Relaxed structures from a DFT study of N on O's site next to Sc on Zr's site in ZrO2 (P21/c); at a 3-fold site of O

They can include metastable forms, forms that only their symmetry keeps from distorting, and reference structures, such as a clean host or a free molecule. Many lattices were held, and may come from another functional. Learned potentials proposed many of the starting structures, and made any amorphous part.

A supercell with the defect (1 N, 47 O, 1 Sc and 23 Zr atoms, charge +1, net moment 1 μB), relaxed in r2SCAN:
72
Lattice="-6.0151 5.2249 5.2704 -6.0151 -5.2249 5.2704 3.43 0 10.5114" pbc="T T T"
O -3.439 0.78 3.306
Zr -1.695 -0.17 3.824
Zr -4.642 2.368 4.13
Zr -4.646 -2.815 4.158
O -2.914 -1.737 4.38
O -1.083 1.26 5.166
O -5.764 3.925 5.314
O -5.767 -1.287 5.375
O -0.623 -1.273 5.427
O -3.912 -3.522 6.047
O -3.872 1.661 5.994
Zr -2.198 -2.416 6.369
Sc -7.196 2.658 6.393
Zr -2.199 2.829 6.367
Zr -5.095 0.198 6.782
Zr 0.053 0.204 6.852
O -3.39 -0.918 7.088
O -6.725 -3.92 7.777
O -6.637 1.277 7.816
O -1.507 1.335 7.774
O -6.197 -1.377 8.01
O -6.312 3.885 8.023
O -1.071 -1.355 8.05
O -4.36 -4.321 8.646
O -4.297 0.954 8.646
O -9.502 0.866 8.714
O 0.871 0.97 8.673
Zr -7.765 -0.225 9.005
Zr -2.655 -0.222 8.987
Zr 2.623 -0.159 8.985
Zr -5.536 -2.842 9.416
Zr -5.558 2.382 9.425
O -8.94 -1.774 9.703
O -3.875 -1.701 9.742
O -3.903 3.591 9.803
O 1.064 -1.315 10.154
O -7.117 1.27 10.423
O -1.99 1.296 10.386
O -1.583 -1.261 10.636
O -6.641 -1.273 10.663
O -4.741 -3.592 11.3
O -4.755 1.674 11.281
O 0.335 1.769 11.315
N 0.918 -0.912 11.479
Zr -3.101 -2.39 11.641
Zr -3.083 2.86 11.637
Zr -11.161 0.19 12.041
Zr -0.931 0.272 11.955
Zr -5.976 0.236 12.061
O -9.462 -0.953 12.38
O -4.289 -0.912 12.394
O -4.355 4.163 12.599
O -2.392 -3.895 13.044
O -2.412 1.374 13.036
O -7.557 1.335 13.053
O -1.909 -1.33 13.248
O -1.894 3.896 13.246
O -7.093 -1.326 13.284
O -5.161 1.018 13.945
Zr -8.674 -0.226 14.26
Zr -3.483 -0.215 14.264
Zr -6.395 -2.805 14.677
Zr -6.471 2.368 14.728
O -4.705 -1.666 15.007
O -2.782 1.248 15.645
O -2.82 -3.94 15.678
O -7.989 1.288 15.661
O -7.534 -1.25 15.902
O -5.625 1.73 16.574
Zr -3.923 -2.392 16.888
Zr -6.789 0.228 17.304
O -5.092 -0.88 17.612

A supercell with the defect (1 N, 47 O, 1 Sc and 23 Zr atoms, charge +1, net moment 1 μB), relaxed in HSE06:
72
Lattice="-6.0151 5.2249 5.2704 -6.0151 -5.2249 5.2704 3.43 0 10.5114" pbc="T T T"
O -3.428 0.787 3.293
Zr -1.694 -0.167 3.832
Zr -4.638 2.369 4.134
Zr -4.641 -2.815 4.163
O -2.923 -1.719 4.404
O -1.072 1.265 5.16
O -5.774 3.927 5.317
O -5.778 -1.288 5.384
O -0.634 -1.269 5.435
O -3.901 -3.536 6.033
O -3.861 1.646 5.979
Zr -2.199 -2.415 6.369
Sc -7.2 2.651 6.385
Zr -2.202 2.833 6.367
Zr -5.087 0.198 6.784
Zr 0.059 0.208 6.854
O -3.4 -0.935 7.109
O -6.712 -3.921 7.774
O -6.624 1.273 7.81
O -1.496 1.334 7.77
O -6.21 -1.376 8.019
O -6.329 3.886 8.033
O -1.079 -1.355 8.055
O -4.353 -4.311 8.635
O -4.288 0.963 8.634
O -9.488 0.889 8.692
O 0.877 0.978 8.661
Zr -7.769 -0.226 9.003
Zr -2.656 -0.225 8.987
Zr 2.622 -0.151 8.979
Zr -5.53 -2.84 9.419
Zr -5.552 2.38 9.426
O -8.953 -1.755 9.724
O -3.883 -1.688 9.76
O -3.909 3.595 9.814
O 1.06 -1.321 10.157
O -7.104 1.275 10.418
O -1.977 1.294 10.383
O -1.592 -1.262 10.642
O -6.655 -1.271 10.669
O -4.738 -3.592 11.291
O -4.75 1.666 11.27
O 0.342 1.759 11.298
N 0.904 -0.935 11.467
Zr -3.105 -2.387 11.64
Zr -3.089 2.86 11.637
Zr -11.158 0.193 12.044
Zr -0.926 0.278 11.954
Zr -5.972 0.238 12.064
O -9.474 -0.969 12.399
O -4.296 -0.921 12.408
O -4.349 4.173 12.595
O -2.383 -3.897 13.042
O -7.549 1.332 13.049
O -2.399 1.375 13.031
O -7.105 -1.326 13.29
O -1.92 -1.33 13.256
O -1.905 3.897 13.252
O -5.158 1.022 13.927
Zr -8.683 -0.232 14.26
Zr -3.488 -0.217 14.264
Zr -6.391 -2.805 14.679
Zr -6.475 2.357 14.726
O -4.712 -1.653 15.023
O -2.769 1.245 15.639
O -2.808 -3.939 15.673
O -7.986 1.285 15.657
O -7.546 -1.253 15.907
O -5.621 1.7 16.544
Zr -3.926 -2.39 16.889
Zr -6.787 0.225 17.306
O -5.104 -0.898 17.633

A supercell with the defect (1 N, 47 O, 1 Sc and 23 Zr atoms, charge +1, net moment 1 μB), relaxed in PBEsol:
72
Lattice="-6.0151 5.2249 5.2704 -6.0151 -5.2249 5.2704 3.43 0 10.5114" pbc="T T T"
O -3.434 0.78 3.303
Zr -1.688 -0.172 3.828
Zr -4.643 2.358 4.129
Zr -4.646 -2.821 4.162
O -2.918 -1.73 4.394
O -1.08 1.26 5.17
O -5.767 3.928 5.313
O -5.77 -1.285 5.376
O -0.623 -1.27 5.427
O -3.91 -3.523 6.047
O -3.869 1.661 5.994
Zr -2.198 -2.407 6.367
Sc -7.195 2.669 6.391
Zr -2.2 2.838 6.367
Zr -5.097 0.205 6.784
Zr 0.05 0.213 6.853
O -3.396 -0.92 7.095
O -6.721 -3.916 7.78
O -6.634 1.279 7.817
O -1.505 1.336 7.776
O -6.199 -1.377 8.012
O -1.073 -1.357 8.045
O -6.316 3.885 8.027
O -4.359 -4.323 8.647
O -4.296 0.952 8.648
O -9.493 0.873 8.708
O 0.872 0.966 8.674
Zr -7.761 -0.233 9.006
Zr -2.652 -0.228 8.985
Zr 2.63 -0.162 8.979
Zr -5.536 -2.847 9.419
Zr -5.56 2.375 9.427
O -8.944 -1.771 9.708
O -3.876 -1.701 9.746
O -3.901 3.583 9.8
O 1.056 -1.319 10.152
O -7.115 1.27 10.424
O -1.985 1.292 10.388
O -1.582 -1.264 10.631
O -6.644 -1.271 10.663
O -4.742 -3.584 11.302
O -4.755 1.677 11.284
O 0.342 1.762 11.311
N 0.909 -0.918 11.463
Zr -3.101 -2.382 11.641
Zr -3.078 2.864 11.637
Zr -11.167 0.197 12.042
Zr -0.926 0.27 11.952
Zr -5.979 0.243 12.064
O -9.468 -0.952 12.382
O -4.292 -0.911 12.395
O -4.349 4.174 12.59
O -2.388 -3.896 13.047
O -2.41 1.373 13.037
O -7.559 1.335 13.054
O -1.912 -1.333 13.248
O -1.893 3.892 13.246
O -7.097 -1.328 13.284
O -5.164 1.011 13.943
Zr -8.675 -0.235 14.259
Zr -3.481 -0.221 14.263
Zr -6.396 -2.812 14.68
Zr -6.482 2.357 14.724
O -4.706 -1.668 15.009
O -2.778 1.246 15.645
O -2.816 -3.939 15.677
O -7.992 1.283 15.664
O -7.534 -1.251 15.903
O -5.622 1.725 16.563
Zr -3.918 -2.386 16.887
Zr -6.788 0.234 17.304
O -5.095 -0.884 17.616

A supercell with the defect (1 N, 47 O, 1 Sc and 23 Zr atoms, charge +1, net moment 1 μB), relaxed in RPBE:
72
Lattice="-6.0151 5.2249 5.2704 -6.0151 -5.2249 5.2704 3.43 0 10.5114" pbc="T T T"
O -3.448 0.766 3.322
Zr -1.693 -0.177 3.82
Zr -4.642 2.362 4.127
Zr -4.644 -2.818 4.154
O -2.899 -1.758 4.355
O -1.091 1.254 5.171
O -5.752 3.928 5.309
O -5.754 -1.283 5.369
O -0.613 -1.275 5.425
O -3.88 1.674 6.006
O -3.919 -3.508 6.061
Zr -2.196 -2.413 6.37
Sc -7.199 2.672 6.401
Zr -2.196 2.832 6.366
Zr -5.101 0.205 6.78
Zr 0.053 0.205 6.852
O -3.382 -0.902 7.067
O -6.737 -3.918 7.778
O -6.648 1.281 7.824
O -1.513 1.336 7.775
O -6.185 -1.378 8.006
O -1.064 -1.357 8.049
O -6.299 3.886 8.02
O -4.364 -4.328 8.653
O -9.515 0.842 8.736
O -4.299 0.953 8.654
O 0.873 0.969 8.68
Zr -7.763 -0.229 9.007
Zr -2.656 -0.225 8.984
Zr 2.632 -0.162 8.982
Zr -5.541 -2.848 9.414
Zr -5.561 2.379 9.427
O -8.925 -1.797 9.679
O -3.874 -1.708 9.728
O -3.902 3.588 9.795
O 1.06 -1.302 10.158
O -7.126 1.266 10.429
O -1.998 1.294 10.386
O -1.58 -1.261 10.633
O -6.631 -1.273 10.662
O -4.739 -3.595 11.305
O -4.755 1.673 11.289
O 0.327 1.782 11.335
N 0.923 -0.894 11.486
Zr -3.101 -2.387 11.641
Zr -3.078 2.862 11.637
Zr -11.165 0.194 12.037
Zr -0.931 0.269 11.957
Zr -5.979 0.239 12.063
O -9.456 -0.943 12.361
O -4.289 -0.909 12.385
O -4.358 4.153 12.603
O -2.399 -3.895 13.043
O -2.423 1.373 13.04
O -7.566 1.337 13.056
O -1.9 -1.334 13.244
O -1.883 3.891 13.239
O -7.085 -1.328 13.283
O -5.161 1.019 13.961
Zr -8.673 -0.23 14.259
Zr -3.479 -0.219 14.266
Zr -6.397 -2.81 14.677
Zr -6.475 2.367 14.73
O -4.701 -1.672 14.996
O -2.829 -3.937 15.678
O -7.997 1.284 15.662
O -2.797 1.25 15.65
O -7.525 -1.248 15.899
O -5.637 1.754 16.599
Zr -3.918 -2.387 16.887
Zr -6.79 0.231 17.301
O -5.077 -0.858 17.59
